First-principles data

According to DFT (PBE), the cubic CuHf(110) surface (Pm-3m) (9.0 Å film) has a vacuum work function of 3.9 eV.

According to DFT (LDA), a thin (100)-oriented layer of Pd<sub>2</sub>CaAs<sub>2</sub> (about 9 Å thick (on the ordered crystal's own axes), with Ge for the outermost As) has a vacuum work function of 4.4 eV.

At the DFT (PBEsol) level, the orthorhombic ordered Ta<sub>0.5</sub>Nb<sub>0.5</sub>N(100) surface (Imm2) (5.8 Å film) shows a vacuum work function of 4.9 eV.

According to DFT (r2SCAN), the (001) surface of β-Sn (I41/amd) (6.3 Å film) (remark: doubtful) has a vacuum work function of 4.2 eV. Experiment gives Sn (β, tetragonal, I41/amd) a work function of 4.38 eV (photoelectric).

At the DFT (PBE) level, the orthorhombic PdPtGeSi(100) surface (Pmn2<sub>1</sub>) (7.2 Å film) shows a vacuum work function of 4.6 eV.

At the PW91 level, a thin (010)-oriented layer of ordered TaAs<sub>0.5</sub>P<sub>0.5</sub> (about 8 Å thick ({100} on the underlying tetragonal axes), with Bi for the outermost As) shows a vacuum work function of 4.4 eV.

At the DFT (PBEsol) level, the MnP-type platinum silicide(100) surface (11.2 Å film) shows a vacuum work function of 5.0 eV. Experiment gives PtSi (Pnma) a work function of 5.4 eV (300 K).

At the DFT (PBE) level, the body-centered cubic molybdenum(111) surface (4.6 Å film) (remark: doubtful) shows a vacuum work function of 3.9 eV. As measured, the (111) surface of Mo (Im-3m) has a work function of 4.3 eV (single crystal, (111) face, thermionic emission).

At the revPBE level, the orthorhombic SnHgTi<sub>2</sub>(110) surface (Pmmm) (4.8 Å film) shows a vacuum work function of 4.1 eV.

According to DFT (PBEsol), the orthorhombic CoFeB<sub>2</sub>(100) surface (Pmn2<sub>1</sub>) (6.0 Å film) has a vacuum work function of 5.2 eV.

At the DFT (LDA) level, the cubic AlMn<sub>3</sub>(110) surface (Fm-3m) (4.0 Å film) (remark: not the ground state; doubtful) shows a vacuum work function of 5.0 eV.

At the RPBE level, a thin (100)-oriented layer of tungsten phosphide (about 8 Å thick, with Bi for the outermost P) shows a vacuum work function of 4.2 eV.

At the DFT (PBE) level, the cubic InCdNiLi(110) surface (F-43m) (9.0 Å film) shows a vacuum work function of 4.1 eV.

At the optB88-vdW level, the (111) surface of Pt3Hg (Pm-3m) (4.6 Å film) shows a vacuum work function of 5.0 eV.

According to DFT (r2SCAN), a thin (010)-oriented layer of CoFe<sub>3</sub> (about 8 Å thick ({110} on the underlying cubic axes)) has a vacuum work function of 4.9 eV.

At the DFT (PBEsol) level, the (100) surface of VNbO4 (I-4m2) (3.9 Å film) shows a vacuum work function of 4.6 eV.